Calculated properties

Within r2SCAN+rVV10 shifted to the HSE06 gap, EuAt2 [P-3m1, No. 164] is found to have an ordinary-ray index of refraction at a wavelength of 589 nm of 2.13 and a real part of the refractive index for E ∥ c at 589 nm of 2.04. RbNa2BiCl6 [R3, No. 146] was studied in r2SCAN+rVV10, where its zz component of the Rb electric-field-gradient tensor in its principal axis system equals 2.64 ×10²¹ V/m², its asymmetry parameter η of the Rb EFG tensor equals 0.00, its Rb NQCC (absolute value) equals 8.53 MHz, its highest-frequency Rb NQR line equals 4.27 MHz, its zz component of the Bi electric-field-gradient tensor in its principal axis system equals -4.10 ×10²¹ V/m² and its asymmetry parameter η of the Bi EFG tensor equals 0.00. Within r2SCAN+U, GdCo2CmO6 [Pmc21, No. 26] is found to have a me* (DOS) of 1.1 m_e, a Nc at room temperature of 2.9e+19 cm⁻³, a separation between the lowest conduction band and the next one of the same spin of 0.02 eV, a mh* of 8.1 m_e, a density-of-states mass md* for holes of 8.4 m_e and an effective density of states at the valence band edge at room temperature of 6.1e+20 cm⁻³. Within r2SCAN+rVV10 shifted to the HSE06 gap, UOI [C2/m, No. 12] is found to have a RI at 589 nm (vibration direction 18° from a) of 2.60, a refractive index at 589 nm at 23° to the c axis of 2.89 and a b-axis refractive index at 589 nm of 3.20. Within r2SCAN, Lu2Au2Sn [P42/mnm, No. 136] is found to have a computed energy band gap of 0.00 eV. Within r2SCAN, Ba2Cu6P3 [P-62m, No. 189] is found to have an interband part of Im ε(ω) at a photon energy of 0.5 eV of 5.3, an interband part of Im ε(ω) at a photon energy of 0.75 eV of 4.8, an interband part of Im ε(ω) at a photon energy of 1 eV of 8.1, an interband part of Im ε(ω) at a photon energy of 1.25 eV of 7.3, an interband part of Im ε(ω) at a photon energy of 1.5 eV of 9.9 and an interband part of Im ε(ω) at a photon energy of 2 eV of 13. Within r2SCAN, Ti4InAlC2 [P-6m2, No. 187] is found to have an unscreened plasma energy of the conduction electrons of 3.72 eV, a minimum unscreened plasma energy over polarizations of 1.78 eV, an energy of the lowest-lying plasmon of 15.91 eV, a solar absorptivity of the opaque material of 49 %, a daylight transmittance of a 10 nm film of 24 % and an energy width ΔE of the hyperbolic window of 0.00 eV. Ni5PdGa2 [Pbam] was studied in r2SCAN, where its average volume of nickel atoms by Bader partitioning equals 11.3 Å^3, its average volume of palladium atoms by Bader partitioning equals 15.2 Å^3 and its average volume of gallium atoms by Bader partitioning equals 11.1 Å^3.